Simulation summary

[PBEsol] Mg2Co3Si (R-3m): theoretical density = 5.50 g/cm³, decomposition energy (negative if stable) = 21 meV atom⁻¹, DOS at EF = 1.12 per eV per atom
[r2SCAN+U] columbite-(Mn) (MnNb₂O₆): theoretical density = 5.26 g/cm³, decomposition energy (negative if stable) = -59 meV atom⁻¹ [experiment: density 5.28 g/cm³ (manganocolumbite)]
[r2SCAN] LaMnRuGe₂ (I4̄m2): theoretical density = 7.76 g/cm³, decomposition energy (negative if stable) = 17 meV atom⁻¹, atomization energy per atom = 4.92 eV per atom, DOS at EF = 0.33 per eV per atom
[r2SCAN] K₂Au₃ (Immm): theoretical density = 8.24 g/cm³, decomposition energy (negative if stable) = -32 meV atom⁻¹, atomization energy per atom = 2.76 eV per atom, DOS at EF = 0.20 per eV per atom
[r2SCAN+rVV10] Os₂Si₃ (P4̄c2): theoretical density = 11.07 g/cm³, decomposition energy (negative if stable) = 36 meV atom⁻¹, atomization energy per atom = 6.74 eV per atom [experiment: Os2Si3 (orthorhombic Ru2Ge3 type, Pbcn): density 11.15 g/cm³ (X-ray density)]
[PBE0] Sr₃PrMg₈(PO₄)₈ (P3): theoretical density = 3.12 g/cm³, decomposition energy (negative if stable) = 56 meV atom⁻¹
[PBEsol] Cr3B4 (Immm): theoretical density = 6.08 g/cm³, decomposition energy (negative if stable) = 20 meV atom⁻¹, DOS at EF = 0.66 per eV per atom [experiment: density 5.763 g/cm³ (X-ray density)]
[r2SCAN] FeCo₅Al₄ (P4/mmm): theoretical density = 6.69 g/cm³, decomposition energy (negative if stable) = 16 meV atom⁻¹, atomization energy per atom = 4.73 eV per atom, DOS at EF = 0.22 per eV per atom
[r2SCAN] YHf₃N₄ (Cmmm): theoretical density = 11.58 g/cm³, decomposition energy (negative if stable) = 40 meV atom⁻¹, atomization energy per atom = 7.20 eV per atom, DOS at EF = 0.26 per eV per atom
[r2SCAN+rVV10] La2ICl5 (Pm): theoretical density = 4.29 g/cm³, decomposition energy (negative if stable) = 21 meV atom⁻¹, atomization energy per atom = 4.70 eV per atom
[r2SCAN] Ti4N (C2/m): theoretical density = 4.71 g/cm³, decomposition energy (negative if stable) = 14 meV atom⁻¹, atomization energy per atom = 5.55 eV per atom, DOS at EF = 0.48 per eV per atom
[PBEsol] BaTh₃₁ (Pm3̄m): theoretical density = 12.46 g/cm³, decomposition energy (negative if stable) = 44 meV atom⁻¹, DOS at EF = 1.26 per eV per atom
[r2SCAN+rVV10] Sn2Te3 (R-3m): theoretical density = 6.50 g/cm³, decomposition energy (negative if stable) = 0 meV atom⁻¹, atomization energy per atom = 3.12 eV per atom, DOS at EF = 0.45 per eV per atom
[r2SCAN+rVV10] SrCa3O4 (R-3m): theoretical density = 3.90 g/cm³, decomposition energy (negative if stable) = 21 meV atom⁻¹, atomization energy per atom = 5.70 eV per atom
[r2SCAN] Y₂Zn₃ (Cmcm): theoretical density = 5.80 g/cm³, decomposition energy (negative if stable) = 25 meV atom⁻¹, atomization energy per atom = 2.93 eV per atom, DOS at EF = 0.68 per eV per atom
[revTPSS] MnNi₅ (Cmmm): theoretical density = 9.04 g/cm³, DOS at EF = 0.79 per eV per atom
[r2SCAN+rVV10] Hg5SeS4 (P3m1): theoretical density = 7.65 g/cm³, decomposition energy (negative if stable) = 45 meV atom⁻¹, atomization energy per atom = 2.07 eV per atom, DOS at EF = 0.01 per eV per atom
[r2SCAN+rVV10] NdCuOTe (P4/nmm): theoretical density = 7.47 g/cm³, decomposition energy (negative if stable) = 19 meV atom⁻¹
[r2SCAN+rVV10] Sr₂AuP (R3̄m): theoretical density = 5.44 g/cm³, decomposition energy (negative if stable) = 94 meV atom⁻¹, atomization energy per atom = 3.81 eV per atom
[r2SCAN] ordered Hf₀.₂Zr₀.₈N (I4/m): theoretical density = 8.51 g/cm³, decomposition energy (negative if stable) = 30 meV atom⁻¹, atomization energy per atom = 7.24 eV per atom, DOS at EF = 0.32 per eV per atom
[r2SCAN] 6H-Ba₃SrTa₂O₉: theoretical density = 6.74 g/cm³, decomposition energy (negative if stable) = -20 meV atom⁻¹, atomization energy per atom = 6.57 eV per atom
[r2SCAN] La₃Zn₃Ge₂SbO₁₄ (P321): theoretical density = 5.83 g/cm³, decomposition energy (negative if stable) = 3 meV atom⁻¹, atomization energy per atom = 5.32 eV per atom
[r2SCAN+U] Ca₃MgFe₂(CO₃)₆ (P1̄): theoretical density = 3.14 g/cm³, decomposition energy (negative if stable) = 1 meV atom⁻¹
[r2SCAN+rVV10] LaCu2Ga2 (I4/mmm): theoretical density = 7.41 g/cm³, decomposition energy (negative if stable) = 17 meV atom⁻¹, atomization energy per atom = 4.19 eV per atom, DOS at EF = 0.54 per eV per atom
[rev-vdW-DF2] 1T-NbTe₂ (P3̄m1): theoretical density = 7.27 g/cm³, decomposition energy (negative if stable) = 41 meV atom⁻¹, DOS at EF = 0.73 per eV per atom [experiment: NbTe2 (C2/m): density 7.6 g/cm³]
[r2SCAN] Mg(NO₃)₂ (Pa3̄): theoretical density = 2.29 g/cm³, decomposition energy (negative if stable) = -160 meV atom⁻¹, atomization energy per atom = 4.09 eV per atom [experiment: density 2.3 g/cm³ (cubic, approximate)]
[r2SCAN] WRu₂ (Immm): theoretical density = 14.88 g/cm³, atomization energy per atom = 6.73 eV per atom, DOS at EF = 1.237 per eV per atom
[r2SCAN+rVV10] Sr₃ZnON₂ (P4/mmm): theoretical density = 4.86 g/cm³, decomposition energy (negative if stable) = 10 meV atom⁻¹, atomization energy per atom = 4.26 eV per atom
[r2SCAN] Mg₁₆Cr₇WN₂₄ (Pm): theoretical density = 3.71 g/cm³, decomposition energy (negative if stable) = 42 meV atom⁻¹, atomization energy per atom = 4.51 eV per atom
[r2SCANh] Cu18Sc17InO36 (P-3m1): theoretical density = 4.71 g/cm³, decomposition energy (negative if stable) = 3 meV atom⁻¹
[LDA] SrPdGa₃ (Cmcm): theoretical density = 7.05 g/cm³, decomposition energy (negative if stable) = -30 meV atom⁻¹, DOS at EF = 0.27 per eV per atom
[r2SCAN] Nb₈Mn (I4/mmm): theoretical density = 8.41 g/cm³, decomposition energy (negative if stable) = 25 meV atom⁻¹, atomization energy per atom = 6.06 eV per atom, DOS at EF = 1.13 per eV per atom